Simulation summary

monoclinic BiSnPd<sub>12</sub>As<sub>2</sub> in P2/m by BLYP (remark: doubtful: it includes the strain energy of another functional's geometry) -> enthalpy of mixing ΔH<sub>mix</sub> from the R-3m end members Pd<sub>6</sub>BiAs and Pd<sub>6</sub>SnAs 4.878 meV per atom